First-principles data

formula & functional & remark & mean distance from the Ba site to its first shell of neighbours [Å] \\
\hline
Ruddlesden–Popper Ba3Zr2O7 & r2SCAN meta-GGA & doubtful: the result may have an error that comes from the set-up or the analysis & 2.926 \\